Computed values

[LDA+SOC] ordered Fr2Se0.5S2.5 [Cm, No. 8] (remark: doubtful: it includes the strain energy of another functional's geometry): E_mix (ref. Fr2Se3 and Fr2S3, both Cmc21) = -0.035 meV atom⁻¹